DFT results

When stannite-type CuInS4Zn2 (+2.4% uniaxial strain along [110]) is calculated with r2SCANh, the calculated minimum vertical band gap is 1.857 eV.